First-principles data

| Compound | Method | Remark | Longitudinal speed of sound in a polycrystal [km/s] | Transverse speed of sound in a polycrystal [km/s] | Elastic Debye temperature [K] |
|---|---|---|---|---|---|
| rocksalt chromium nitride | MACE-MPA-0 (machine-learned potential) | not the ground state | 5.553 | 2.434 | 398.6 |